tetragonal Cu2Se4SiZn [No. 82] / r2SCAN+rVV10 / crystal density 5.34 g/cm³ / cohesive energy of the solid 3.68 eV per atom; vs expt.: Cu2Se4SiZn (orthorhombic, Pmn21): density 5.22 g/cm³ (experimental density)
trigonal Ba3Ga3NbO14Si2 [No. 150] / HSE06 / calculated direct gap Eg^dir 5.31 eV